Calculated properties

Within DFT-r2SCAN, BaPt$_5$ in P6/mmm, #191 (remark: doubtful) is found to have a density of states within about 0.2 eV of the Fermi level of 0.685 states/eV per atom.
Within vdW-DF3-opt1, Al$_3$PdSr in I4mm, #107 is found to have a density of states within about 0.2 eV of the Fermi level of 0.460 states/eV per atom.
Within DFT (LDA), MgSnTe$_4$Zn$_2$ in C2/m, #12 (fixed CdSnZn$_2$Te$_4$ cell) is found to have a density of states within about 0.2 eV of the Fermi level of 0.161 states/eV per atom.
Ru$_3$TaTi$_2$ in P4/mmm, #123 was studied in DFT (LDA), where its density of states within about 0.2 eV of the Fermi level equals 0.577 states/eV per atom.
Ni$_5$Re in Cmmm, #65 was studied in OFR2, where its density of states within about 0.2 eV of the Fermi level equals 1.017 states/eV per atom.
Mg$_3$Pd$_4$Zn$_2$ in P$\bar{3}$m1, #164 was studied in r²SCAN+SOC, where its density of states within about 0.2 eV of the Fermi level equals 0.301 states/eV per atom.
Al$_2$Pt$_5$Sc in I4/mmm, #139 (fixed YPt$_5$Al$_2$ cell) was studied in DFT-r2SCAN, where its density of states within about 0.2 eV of the Fermi level equals 0.203 states/eV per atom.
Within DFT-PBEsol, Ni$_4$PtTi in F$\bar{4}$3m, #216 is found to have a density of states within about 0.2 eV of the Fermi level of 1.029 states/eV per atom, a shear modulus (Hill average) of 113.3 GPa, a Young's modulus (Hill average) of 293.0 GPa, an elastic constant C11 of 375.5 GPa, an elastic constant C12 of 165.7 GPa and an elastic constant C44 of 119.3 GPa.
Within DFT (LDA), MoNi in Pmma, #51 (fixed MoIr cell) is found to have a density of states within about 0.2 eV of the Fermi level of 1.064 states/eV per atom and a mean Fermi velocity of 2.788 10⁵ m/s.
Within DFT (LDA), FeMgNNi$_2$ in P4/mmm, #123 is found to have a density of states within about 0.2 eV of the Fermi level of 1.001 states/eV per atom, a spin polarisation near the Fermi level of -7.11 % and a largest spin moment on one atom of 1.387 μB.
Within BEEF-vdW, Au$_2$GaPbZn in P3m1, #156 is found to have a density of states within about 0.2 eV of the Fermi level of 0.448 states/eV per atom.
Within TPSS, GaIn$_2$Sb$_3$ in P3m1, #156 is found to have a density of states within about 0.2 eV of the Fermi level of 0.035 states/eV per atom.
Within DFT-HSE06, AlCr in Cmcm, #63 (remark: doubtful: it relaxed to a cell whose proportions differ from the given one's by over 8%) is found to have a density of states within about 0.2 eV of the Fermi level of 0.395 states/eV per atom, a spin polarisation near the Fermi level of 4.07 % and a largest spin moment on one atom of 3.923 μB.
Within MS0, Hf$_3$Si$_5$ in P$\bar{6}$2m, #189 is found to have a density of states within about 0.2 eV of the Fermi level of 0.449 states/eV per atom.
Within optB88-vdW, CuV$_5$ in Cmmm, #65 is found to have a density of states within about 0.2 eV of the Fermi level of 1.078 states/eV per atom.
Fe$_2$MnTi$_3$ in P4/mmm, #123 (at 8 gigapascals) was studied in WC, where its density of states within about 0.2 eV of the Fermi level equals 0.594 states/eV per atom, its spin polarisation near the Fermi level equals -29.04 % and its largest spin moment on one atom equals 0.417 μB.
CN$_4$Nb$_4$Ti in P$\bar{6}$m2, #187 was studied in r²SCAN-L, where its density of states within about 0.2 eV of the Fermi level equals 0.490 states/eV per atom.
Within MS2, Ir$_3$W$_2$Zn in P4/mmm, #123 is found to have a density of states within about 0.2 eV of the Fermi level of 0.455 states/eV per atom.
AsO$_2$SZr$_4$ in P$\bar{6}$m2, #187 was studied in DFT-PBEsol, where its density of states within about 0.2 eV of the Fermi level equals 0.691 states/eV per atom, its shear modulus (Hill average) equals 59.48 GPa, its Young's modulus (Hill average) equals 159.5 GPa, its elastic constant C11 equals 209.6 GPa, its elastic constant C12 equals 118.3 GPa and its elastic constant C13 equals 154.5 GPa.
CoTi$_2$ in I4/mcm, #140 was studied in DFT-r2SCAN, where its density of states within about 0.2 eV of the Fermi level equals 1.118 states/eV per atom.
InTi$_3$Zn$_2$ in P4/mmm, #123 was studied in DFT-PBEsol, where its density of states within about 0.2 eV of the Fermi level equals 1.039 states/eV per atom, its shear modulus (Hill average) equals 55.05 GPa, its Young's modulus (Hill average) equals 142.9 GPa, its elastic constant C11 equals 158.0 GPa, its elastic constant C12 equals 96.89 GPa and its elastic constant C13 equals 96.42 GPa.
Mg2ZnTe3 in P-3m1 was studied in SCAN+rVV10, where its density of states within about 0.2 eV of the Fermi level equals 0.158 states/eV per atom.
Within HISS, AlLu$_2$Pt$_2$ in Immm, #71 is found to have a density of states within about 0.2 eV of the Fermi level of 0.404 states/eV per atom.
Ni$_2$PtZn$_3$Zr$_3$ in P$\bar{6}$2m, #189 was studied in TM, where its density of states within about 0.2 eV of the Fermi level equals 0.705 states/eV per atom.